First-principles data

Calculations on gaseous SiF2 with PBE0-D3(BJ) yield a dipole moment μ of 1.12 D, a HOMO level of -8.38 eV, a calculated HOMO–LUMO gap of 6.16 eV, a zero-point correction of 12.2 kJ mol⁻¹, an absolute entropy at 298 K (standard state) of 257 J/(mol K) and a wavenumber of the strongest IR-active mode in the harmonic approximation of 860 1/cm.

With PBEsol ΔSCF on r²SCAN+rVV10 geometries, we obtain for a Hf atom (in C2H7HfO3; bonded to 3 O, and to 2 O of the surface) of the adsorbed product of the step O-Hf(OMe)3* + H2O → O-Hf(OH)(OMe)2* + MeOH (earlier: Hf(OMe)4 monomer binds at O-H and loses OMe as MeOH) on silanol-terminated SiO2 (α-cristobalite, (101) face) with 4.9 single ≡Si–OH sites per nm² (0.61 nm⁻² coverage) (remark: not checked against measurements; the product may have lower forms; less sure for a transition metal in a compound) a core-level Hf 4f7/2 binding-energy shift (relative to Hf bonded to 4 O in gaseous Hf(OMe)4) of 0.84 eV.

With RPBE, we obtain for the WC-type WC (30-31) twin boundary (remark: not checked against measurements) a work of separation per unit area of 3.86 J/m².

With scalar-relativistic Hartree-Fock, we obtain for the Sc–Zn pair (neutral atoms, isolated) (lowest-energy state found, with respect to the isolated atoms) (remark: not checked against measurements) a V(r = 1.8 Å) of 6.108 eV, a V(r = 2 Å) of 3.576 eV, a V(r = 2.2 Å) of 2.155 eV, a V(r = 2.4 Å) of 1.389 eV and a V(r = 2.6 Å) of 1.001 eV.